Calculated properties

Task: estimate the r2SCAN-D4/SMD//B3LYP-D4 result for the aqueous oxidation of the Si-C bond of Si(OH)F2-CH3 (a cluster model of a low-k organosilicate) by H2O2 (3 further explicit waters, etchant at 1 mol/L, multistep oxidation) (remark: this method missed its lab check).
Answer: reactant-complex free energy at 25 °C, referenced to the free reactants 17.6 kJ/mol, G_rel of the intermediate (adduct, 25 °C, separated reactants as reference) 48.4 kJ/mol, Gibbs energy of the second transition state relative to the separated reactants, C–O forms, Si–C breaks, O–O breaks and H transfer, 25 °C 87.9 kJ/mol and relative free energy of the product complex (PC) at 25 °C, with the sum of the isolated reactants set to zero -315.3 kJ/mol

Q: What does ωB97M-V/SMD//B3LYP-D4 give for the cleavage of the Si–O bond in the Al silicate model cluster SiF3-OAl(OH)2(H2O) by aqueous HF2⁻ (3 additional explicit water molecules, 1 M etchant, associative mechanism) (remark: this method missed its lab check; includes the metal's uptake of water; the metal may hold too few waters; forms with a further bridge, which can be much lower, were left out)?
A: The reactant-complex free energy at 25 °C, referenced to the free reactants is -11.5 kJ/mol, the Gibbs free energy change at 25 °C from the separated reactants to transition state 1 (Si-F bond-forming step) is -2.9 kJ/mol, the Gibbs free energy at 25 °C of adduct intermediate Int1 referenced to the infinitely separated reactants is -28.3 kJ/mol, the G(INT2, adduct) − G(separated reactants) at 25 °C is -23.7 kJ/mol, the Gibbs free energy at 25 °C of the 3rd activated complex (Si-F bond making plus 2 hydrogen transfers) minus that of the isolated reactants is -4.4 kJ/mol and the Gibbs energy of the third reaction intermediate (adduct) minus the summed Gibbs energies of the individual reactants at 25 °C is -58.8 kJ/mol.

Q: What does ωB97M-V/SMD//B3LYP-D4 give for aqueous-phase B–N bond cleavage of B(NH2)2–NHB(NH2)2 by HF assisted by H3O⁺ (cluster model of boron nitride) (microsolvated by 3 additional H2O, c(preassociated etchant) = 1 mol/L, associative path) (remark: this method missed its lab check)?
A: The reactant-complex free energy at 25 °C, referenced to the free reactants is -43.8 kJ/mol, the Gibbs free energy change at 25 °C from the separated reactants to transition state 1 (B-F bond-forming step) is -21.8 kJ/mol, the Gibbs free energy at 25 °C of adduct intermediate Int1 referenced to the infinitely separated reactants is -72.2 kJ/mol, the ΔG‡(TS2, H transfer) measured from the separated reactants at 25 °C is -63.3 kJ/mol, the G(INT2, adduct) − G(separated reactants) at 25 °C is -106.0 kJ/mol and the Gibbs energy of the third reaction intermediate (adduct) minus the summed Gibbs energies of the individual reactants at 25 °C is -54.3 kJ/mol.

Q: What does ωB97M-V/C-PCM//B3LYP-D4 give for the Si-O bond-breaking step in the wet etch of Si(CH3)2(OH)-OSi(OH)3 (cluster model of an organosilicate low-k dielectric) by aqueous OH⁻ with N(CH3)4⁺ (microsolvated by 3 additional H2O, c(preassociated etchant) = 1 mol/L, associative path) (remark: this method missed its lab check)?
A: The reactant-complex free energy at 25 °C, referenced to the free reactants is -44.1 kJ/mol, the first transition-state free energy with respect to infinitely separated reactants (silicon–oxygen bond formation and hydrogen transfer, 25 °C) is 31.5 kJ/mol, the G_rel of the intermediate (adduct, 25 °C, separated reactants as reference) is 15.9 kJ/mol, the relative free energy of TS2 at 25 °C (Si-O cleavage, separated reactants taken as zero) is 42.7 kJ/mol and the relative free energy of the product complex (PC) at 25 °C, with the sum of the isolated reactants set to zero is -21.8 kJ/mol.